Calculated properties

compound & system & method & remark & result \\
\hline
BCl$_{3}$ adsorbed on Br-terminated Si(100)-(2×1) with one Br per dimer atom & molecular adsorption, coverage 0.85 nm⁻² & r2SCAN+rVV10 & - & E$_{def}$,surf 0.00 eV; deformation energy of the adsorbate 0.00 eV; interaction energy between the deformed adsorbate and the deformed surface -0.28 eV; nonlocal dispersion component of E$_{ads}$ -0.19 eV; adsorption ΔZPE 0.01 eV; top harmonic vibrational wavenumber of the adsorbate 950 cm⁻¹ \\
amorphous SiO$_{2}$ with 4.1 OH/nm² & band of the Si-O stretch of OH bonded to Si (the lower in wavenumber of 2 such; one mode per cell) at the reacting site before the step O-H* + O-Ru(EtCp)* → (O)2Ru* + EtCpH (earlier: Ru(EtCp)(dmpd) binds at O-H and loses dmpd as Hdmpd; dmpd = 2,4-dimethylpentadienyl), cell covering 1.5 square nanometres & r2SCAN+rVV10 & such values missed their lab check in r2SCAN+rVV10; one small patch, and a learned potential made the glass & wave number (harmonic) 908 cm⁻¹; ω$_{harm}$ (D in place of H) 903 cm⁻¹ \\